DFT results

K2PbBr6 (space group P4/mnc) by LAK -> electron band mass 0.40 m0
ordered Sc₀.₅Al₀.₅N (space group R3̄m, No. 166), +2% (112̄0) biaxial strain by vdW-DF-cx (remark: doubtful) -> electron band mass 0.38 m0
AsBCa₃O₃ (space group P6₃/mmc, No. 194) by DFT-PBE -> electron band mass 0.27 m0
BiSbSe₂Te (space group R3m, No. 160) by MS2 -> electron band mass 0.13 m0
PdPtS₂Se₂ (space group P2₁/c, No. 14), +0.8% (001) biaxial strain by DFT (LDA) (remark: doubtful: the k-points may have missed a band edge, or a crossing of bands) -> electron band mass 0.68 m0
BaCdMoWO8 (space group I-4) by BLYP -> electron band mass 0.92 m0
N₄O₄Ta₃V (space group Cm, No. 8), keeping the Ta₃NbN₄O₄ lattice by DFT-PBEsol -> electron band mass 1.09 m0
ordered Sn₀.₇₅Si₀.₂₅O₂ (space group R3̄, No. 148) by DFT-PBEsol -> electron band mass 0.17 m0
GaIn₃SSe₃ (space group P3m1, No. 156), -1% (0001) biaxial strain by PBE+D3(BJ) -> electron band mass 0.10 m0
RbK2Mn2F7 (space group I4/mmm), +1% biaxial strain in the (001) plane by DFT-PBE (remark: not the ground state) -> electron band mass 0.52 m0
cubic Br₆K₂Te by DFT (r2SCAN) -> electron band mass 0.39 m0
β-O₇Si₂Y₂, applied [010]–[100] shear of +2.25% by DFT-PBE -> electron band mass 0.52 m0
ordered Sn₀.₅Si₀.₅O₂ (space group C222₁, No. 20) by PBE+D3(BJ) -> electron band mass 0.57 m0
Li6MgO4 (space group P63mc) by DFT-PBE -> electron band mass 0.60 m0
AuBr₂Na (space group R3̄m, No. 166) by DFT (r2SCAN) -> electron band mass 0.27 m0
Br₃PbTl (space group Pm3̄m, No. 221), keeping the KPbBr₃ lattice by DFT-PBEsol (remark: doubtful) -> electron band mass 0.19 m0